The reaction Si-O + HCl → Si-Cl + H-O of one molecule with one Si-O bond in x = 1.5 composition of a-SiOₓ modeled by Si44O66 (a 1.63 Å bond chosen as representative, in a 146° Si–O–Si bridge, with 3 O and 1 Si on the attacked Si and 2 Si on the leaving O) was studied in PBE0-D3(BJ) on r²SCAN+rVV10 geometries (remark: barely checked against measurements; the glass is a bond-switching model; probably about 0.2 eV too low, to judge by coupled cluster on molecules; the attacked bond doesn't fully break), where its energy of the activated complex relative to the free gas and the bare glass equals 1.35 eV and its barrier height from the molecule's lowest-energy configuration adjacent to the bond equals 1.16 eV.

MoO2(acac)2 adsorbed on Mo(110) precovered with 9.1 CO per nm² (1.75 nm² cell, acac: acetylacetonate) was studied in rev-vdW-DF2 (remark: this method missed its lab check on clean surfaces; an adsorbed state may be short-lived), where its shift in adsorption energy vs. the clean surface (positive if weaker) equals 2.22 eV.

An O atom (bonded to 1 In, 1 Ga and 1 Zn; 2.84 Å from the defect) at an O vacancy with one H 4.2 Å away (charge -1; as H on metal; the missing O was bonded to 2 In, 1 Ga and 1 Zn; the metals nearest to the vacant site are In at 1.6 Å, In at 2.0 Å, Zn at 2.2 Å, Ga at 3.3 Å and Ga at 3.4 Å) in InGaZnO4 in the amorphous phase was studied in r²SCAN (remark: such values missed their lab check; a learned potential made the glass; metals trap two of the electrons, and in HSE06 such forms are almost never as stable as charge +1), where its ¹⁷O quadrupole coupling constant (C_Q) equals 4.06 MHz and its EFG asymmetry parameter η equals 0.28.

Within GGA-PBEsol, O at an interstitial site in orthorhombic PtSi (Pnma, no. 62) (remark: the crystal distorts easily, so it may depend on the cell; may depend on the cell's size; another form has nearly the same energy) is found to have an Ω_rel (supercell size: 192 sites) of 13.0 Å³, a shortest defect–Si distance of 1.65 Å and a net atomic charge of the O defect atom from Bader analysis of -1.60 e.

A B–C defect pair (B(Si)–C(Si)) in 3C-SiC (3C polytype, charge +1, Cs symmetry, local vibrational mode: the highest of 6, mainly a stretch of C-C) was studied in HSE06 at r²SCAN's lattice (remark: the structure may be metastable in r2SCAN), where its vibrational frequency in the harmonic approximation equals 1141 1/cm.

The reaction O-SiH2(NMe2)* + O3 → O-SiH(NMe2)(OOOH)* (oxidant's insertion; following O-H* + SiH2(NMe2)2 → O-SiH2(NMe2)* + HNMe2; the grafted Si is bonded to one O of the surface) on hydroxylated (101) surface of α-cristobalite SiO2, 4.9 OH nm⁻², all single silanols (lateral cell area of 1.63 nm²) was studied in ωB97M-V//r²SCAN+rVV10 (remark: not checked against measurements), where its reactant adsorption energy (negative if bound) equals -0.04 eV and its energy change on going from the separated reactants to the product equals -4.06 eV.

Within r²SCAN, Pca2₁ ZrO2 with 12.5% Gd on cation sites, compensated by vacancies on 3.12% of O sites (in-plane lattice fixed to the polar phase's (111) plane at +2% biaxial strain, most stable orientation of this phase, one Zr28Gd4O62 special quasirandom structure) (remark: not checked against measurements; the best-oriented polar phase is strongly distorted) is found to have a shortest axis of the pseudocubic unit cell of 5.169 Å, an intermediate pseudocubic lattice parameter of 5.208 Å and a longest pseudocubic lattice constant of 5.346 Å.

A C–vacancy defect pair (C(O)–Va(O)) in corundum (Al2O3) (μ_tot(q = -1) = 1 μB, μ_tot(q = -2) = 0 μB, q = -2 in a metastable atomic configuration) was studied in HISS (remark: this method missed its lab check), where its (-/2-) double acceptor level above the valence band equals 6.17 eV and its (-/2-) double acceptor level below the conduction band equals 3.28 eV.